DFT results

According to r²SCAN+rVV10, a free-standing (001) film of 6 cation layers cut from monoclinic (P21/c) ZrO2 (at -1.5% biaxial strain, bare) (remark: not checked against measurements) has a cation layer 1–2 spacing (surface layer = 1, avg. of both sides) of 2.689 Å, a cation layer 2–3 spacing (surface layer = 1, avg. of both sides) of 2.683 Å and a cation layer 3–4 spacing (surface layer = 1, avg. of both sides) of 2.678 Å. At the transition-state theory on ωB97M-V//r²SCAN+rVV10 level, the reaction O-H* + SiH3(NiPr2) → O-SiH3* + HNiPr2 (SiH3(NiPr2) = (diisopropylamino)silane) on a-SiO$_2$ with a surface OH coverage of 4.1 per nm² (1.45 nm² cell, gas at 10 Pa) (remark: r2SCAN+rVV10 missed its lab check on sticking probabilities; one patch of a glass that a learned potential made; the reference surface relaxed to a lower form; the slab has a lower form) shows an Arrhenius activation energy for reaction from the adsorbed state (250 °C) of 0.30 eV, a base-10 logarithm of the unimolecular rate constant from the adsorbed state in s⁻¹ at 250 °C of 9.7, a log10 of the reverse rate constant in s⁻¹ at 250 °C of 8.1 and a log10 γ (γ = reaction probability per collision) at 250 °C of -0.3.